First-principles data

When D019 Sc3In is calculated with DFT-r2SCAN, the formation energy of the most stable exchange antisite pair is 1.67 eV.
When Sr2AgAl7 (P4mm) (elements: metals) is calculated with DFT-r2SCAN, the formation energy of the most stable exchange antisite pair is -0.07 eV.
When Nb2Si (I4/mcm) is calculated with DFT-r2SCAN, the formation energy of the most stable exchange antisite pair is 4.27 eV.
We ran DFT-r2SCAN on RbAl2Ge2 (I4/mmm) and found that its formation energy of the most stable exchange antisite pair is 1.42 eV.